We ran r2SCAN+rVV10 on I41/amd HfSiO4(101) on monolayer WS2 (remark: an idealized interface; this method failed its lab check) and found that its inverse interface capacitance with frozen ions is 8.2 m²/F and its added equivalent oxide thickness with frozen ions is 2.8 Å. When CoAl on AlGaAs2(001) is calculated with r2SCAN with HSE06 band edges (remark: this method failed a lab check: a barrier's change between two contacts on one III–V crystal; this method failed a lab check: a barrier's change between two nitrides or other such compounds on Si or Ge), the electron barrier is 1.01 eV and the hole barrier is 0.73 eV. When TiN deposited on O-terminated diamond(001) is calculated with r2SCAN, the interface energy is -4.27 J/m². We ran HSE06 + SOC on Al0.6875Ga0.3125P/GaP on GaP(110) and found that its electron barrier from the first layer into the second is 0.419 eV, its hole barrier from the first layer into the second is -0.395 eV, its theoretical first layer's gap is 2.195 eV and its theoretical second layer's gap is 2.218 eV. We ran r2SCAN on ZrC deposited on CdTe(001) and found that its interface energy is 0.78 J/m². We ran HSE06 + SOC on the interface of GaP with AlAs₁₋ₓPₓ (x = 0.8125) grown on Al₀.₃₁₂₅Ga₀.₆₈₇₅P(001) and found that its electron barrier from the first layer into the second is -0.589 eV, its hole barrier from the first layer into the second is 0.440 eV, its theoretical first layer's gap is 2.195 eV and its theoretical second layer's gap is 2.046 eV. When the HfZrO₄(001) (P2₁) [ferroelectric hafnia (100)]/BiVO₄(010) (C2/c) heterointerface is calculated with r2SCAN+rVV10 with HSE06 band edges, the valence offset (film less substrate) is -0.91 eV and the conduction offset (film less substrate) is 1.67 eV. When P63/mmc Nd(0001) on R-3m KErTe2(10-14) is calculated with r2SCAN+rVV10, the shortest distance across is 3.27 Å and the interface dipole is 0.24 eV. We ran r2SCAN+rVV10 on BaO₂(001) (I4/mmm) with a CuMnAs(001) (P4/nmm) overlayer (remark: this method failed a lab check: work of separation) and found that its work of separation is 2.39 J/m². We ran r2SCAN+rVV10 with HSE06 band edges on F-43m SiC(110) on R-3 BaSnF6(11-20) and found that its valence offset (film less substrate) is 5.72 eV and its conduction offset (film less substrate) is 0.19 eV. We ran r2SCAN+rVV10 on BP(110) (F4̄3m) with a V(110) (Im3̄m) overlayer and found that its shortest distance across is 2.07 Å and its interface dipole is -0.25 eV. We ran r2SCAN+rVV10 with HSE06 band edges on P6/mmm YCo5(0001) on F-43m InP(111)B (remark: this method failed a lab check: a barrier's change between two metals on one substrate) and found that its electron barrier is 0.39 eV and its hole barrier is 0.99 eV. When the KNbO₃(100) (Amm2)/Cu₂ZnSnSe₄(100) (I4̄) heterointerface is calculated with r2SCAN+rVV10 with HSE06 band edges, the valence offset (film less substrate) is -2.71 eV and the conduction offset (film less substrate) is -0.19 eV. When TaAs(001) (I4₁md) with a C(0001) (P6₃/mmc) overlayer is calculated with r2SCAN+rVV10, the shortest distance across is 2.28 Å and the contact potential is -0.17 eV. When YPt₂ deposited on AlGaN₂(101̄0) is calculated with r2SCAN, the interface energy is 1.02 J/m². We ran r2SCAN+rVV10 with HSE06 band edges on the Si₃Ge(112) (P4̄m2) [diamond structure (110)]/MoS₂(0001) (P6₃/mmc) heterointerface and found that its valence offset (film less substrate) is 0.22 eV and its conduction offset (film less substrate) is -0.40 eV. When NbC deposited on ZnO(0001) is calculated with r2SCAN, the interface energy is -1.41 J/m². When the amorphous Tb₀.₆P₀.₄O₁.₉/Ge₇Sn heterojunction is calculated with dielectric-dependent PBE0 (remark: a learned potential made the glass; this method failed its lab check; 4f levels left out), the theoretical insulator gap is 7.280 eV. When substitutional P on the Ge site at the PdGe(001)/Ge(111) interface (2D concentration of 1.2×10¹⁴ atoms per cm²) is calculated with r2SCAN (remark: the Fermi level reaches a band edge; an idealized interface; this method failed its lab check), the electron barrier is 0.32 eV and the hole barrier is 0.03 eV. We ran a dielectric-dependent hybrid + SOC on the interface of LaScO₃ with PbZrₓHf₁₋ₓO₃ (x = 0.75) grown on PrScO₃(001) (remark: this method failed a lab check: barrier for electrons) and found that its electron barrier from the first layer into the second is -2.611 eV. We ran r2SCAN+rVV10 on Lu₂O₃(110) (Ia3̄) with a Nb(110) (Im3̄m) overlayer (remark: this method failed a lab check: work of separation) and found that its work of separation is 1.71 J/m². We ran r2SCAN+rVV10 on HfS₂(0001) (P3̄m1) with a Ti(101̄0) (P6₃/mmc) overlayer (remark: this method failed a lab check: work of separation) and found that its work of separation is 2.39 J/m². We ran r2SCAN+rVV10 on a Ru(0001)/zinc blende-structured SiC(110) stack and found that its spacing is 1.95 Å. We ran r2SCAN+rVV10 on Pm-3m SrTiO3(100) on P-6m2 WN(10-10) (remark: this method missed its lab check) and found that its electronic permittivity of the film's bulk crystal along the normal is 5.65. We ran r2SCAN+rVV10 with HSE06 band edges on a TaB₂(101̄1) (P6/mmm) contact to NiFe₂O₄(100) (Imma) [spinel (110)] (remark: this method failed a lab check: a barrier's change between two metals on one substrate) and found that its electron barrier is 1.06 eV and its hole barrier is 1.45 eV. When Er₃Si₅ deposited on AlGaAs₂(001) is calculated with r2SCAN, the interface energy is -0.04 J/m². We ran r2SCAN+rVV10 with HSE06 band edges on a LaMg(111) (Pm3̄m) contact to MgMoN₂(0001) (P6₃/mmc) (remark: this method failed a lab check: a barrier's change between two metals on one substrate) and found that its electron barrier is 1.02 eV and its hole barrier is 0.26 eV. When the interface of In₀.₁₈₇₅Al₀.₆₂₅Ga₀.₁₈₇₅As₀.₅P₀.₅ with Ge grown on Ge(110) is calculated with HSE06 + SOC (remark: this method failed a lab check: barrier for electrons), the electron barrier from the first layer into the second is -0.082 eV. When Ru(0001) on Mo2N(100) (anti-anatase structure) is calculated with r2SCAN+rVV10, the spacing is 2.18 Å. We ran r2SCAN+rVV10 with HSE06 band edges on the ZnSnP₂(100) (I4̄2d)/GaAs(100) (F4̄3m) heterointerface, fit 2 (remark: not checked against measurements) and found that its valence offset (film less substrate) is -0.35 eV and its conduction offset (film less substrate) is 0.06 eV. In experiments on the interface of GaAs with ZnSnP2, the valence band offset is 0.13 eV (in size, staggered gaps) and the conduction band offset is 0.03 eV (in size, staggered gaps). We ran r2SCAN+rVV10 with HSE06 band edges on the MoO₃(100) (Pnma)/Na₂PtO₂(001) (Immm) heterointerface and found that its valence offset (film less substrate) is -2.16 eV and its conduction offset (film less substrate) is -2.14 eV. When CdSe(101̄0) (P6₃mc) with a CuSe₂(010) (Pnnm) overlayer is calculated with r2SCAN+rVV10, the shortest distance across is 2.75 Å and the interface dipole is -0.14 eV.